First-principles data

Calculations on substitutional Ag on the Zn site (next to 4 Al and 8 Zn) in AlZn3 [P4/mmm] (1 in 24) with PET-OMat-S (machine-learned potential) yield a substitution energy of -0.07 eV.
Calculations on a neutral vacancy on the In sublattice in InMgNSc2 [P4/mmm] (30-atom cell) with WC yield a density of states within about 0.4 eV of the Fermi level of 0.395 states/eV per atom.
Calculations on CoFe5MnPt [Amm2] with GGA-PBEsol yield a density of states within about 0.4 eV of the Fermi level of 0.867 states/eV per atom, a spin polarisation near the Fermi level of 0.79 % and a largest spin moment on one atom of 2.876 μB.
Calculations on substitutional Pb on the vanadium site in Si2V [P3_212] (1 in 9) with MACE-MPA-0 (machine-learned potential) yield a substitution energy of 6.46 eV.
With r²SCAN, we obtain for a neutral P vacancy (9-fold site) in HfV6P4 [P-6m2] (33-atom cell) a mean outward shift of the defect site's first shell of neighbours of -0.120 Å and a largest shift of a host atom of 0.182 Å.
With MACE-MPA-0+D3(BJ) (machine-learned potential), we obtain for Hg2SSe5Te2Zn6 [P1] (close pair) an interaction energy of the pair (negative for attraction) of -0.089 eV.
Calculations on a (001) slab of B12U [Fm-3m] (11.1 Å film) with HSE yield a work function of 4.97 eV. In the lab, B12U (Fm-3m) shows a work function of 2.89 eV (thermionic emission).
With GGA-PBEsol, we obtain for CuSTeY [P2_1/c] a volume of 20.7 Å³ per atom.
With r²SCAN, we obtain for Br5InNa4 [I4/m] an electron effective mass of 0.44 electron masses.
Calculations on a neutral vacancy on the Sb sublattice in pyrochlore Ca2O7Sb2 (44-atom cell) with r²SCAN yield a mean outward shift of the defect site's first shell of neighbours of 0.170 Å and a largest shift of a host atom of 0.213 Å.
Calculations on a thin film exposing the (010) face of Au4CuGa (about 11 Å thick ({001} on the underlying tetragonal axes)) with SOGGA yield a work function of 4.95 eV.
With PBEsol+DMFT, we obtain for CFePRuSc [Cmc2_1] a largest lasting moment of a d shell in the paramagnet of 0.225 μB, a largest instantaneous moment of a d shell of 1.709 μB and a mass enhancement of the quasiparticles of 1.221.